DFT results

Formula & Case & Functional & Remark & Result \\
\hline
breaking of the In-O bond in a cluster model of In$_2$O$_3$, In(OH)F(H$_2$O)-OIn(OH)$_2$(H$_2$O), on reaction with F⁻ in the aqueous phase & pathway with the entering group first bound to the metal, at 1 M etchant with 3 more explicit waters & ωB97M-V/C-PCM//B3LYP-D4 & this method missed its lab check; rough, as its top isn't a saddle; the metal has fewer neighbors than in many solids, so may react far more easily than its film; the metal may hold too few waters; ωB97M-V's barriers on metals are below measured ones; forms with a further bridge, which can be much lower, were left out & Gibbs free energy of activation ΔG‡ at 25 °C for the greatest climb from the reactants or any previously reached minimum 47.2 kJ/mol; decadic logarithm of the Eyring–Polanyi rate per bond in s⁻¹ at 25 °C with etchant at 1 mol dm⁻³ 4.5 \\
aqueous cleavage of the Si-N bond of Si(SiH3)(NH2)2-NHSiH3 (a cluster model of silicon-rich nitride) by water (helped by H3PO4) & 3 extra explicit H2O, [etchant] = 1 M, associative alternative to the lowest pathway found & LC-ωPBE-D3(BJ)/SMD//B3LYP-D4 & this method missed its lab check; ωB97M-V's Si-N barriers are far below those from measured etch rates & Gibbs free energy of activation ΔG‡ at 25 °C for the greatest climb from the reactants or any previously reached minimum 63.8 kJ/mol \\
Ti–O bond breaking mediated by two HF in the TiO$_2$ model compound Ti(OH)$_3$-OTi(OH)$_3$ in water & explicit solvation by 3 further H2O, 1 mol/L etchant with its constituents already together, a pathway other than the lowest identified, initiated by coordination of the new group to the metal & ωB97M-V/C-PCM//B3LYP-D4 & this method missed its lab check; the metal has fewer neighbors than in many solids, so may react far more easily than its film; the metal may hold too few waters; ωB97M-V's barriers on metals are below measured ones; forms with a further bridge, which can be much lower, were left out & Gibbs free energy of activation ΔG‡ at 25 °C for the greatest climb from the reactants or any previously reached minimum 62.4 kJ/mol \\
Si–F bond scission via acid hydrolysis with H$_3$O⁺(aq) in the post-halogen-etch silicon model cluster Si(SiH$_3$)$_3$–F & no further explicit waters, etchant at 1 mol/L, direct path with no adduct & PBE0-D3(BJ)/SMD//B3LYP-D4 & this method missed its lab check; with so few waters the separated reactants lie too high, so the etchant seems too reactive & Gibbs free energy of activation ΔG‡ at 25 °C for the greatest climb from the reactants or any previously reached minimum 180.7 kJ/mol; decadic logarithm of the Eyring–Polanyi rate per bond in s⁻¹ at 25 °C with etchant at 1 mol dm⁻³ -18.9 \\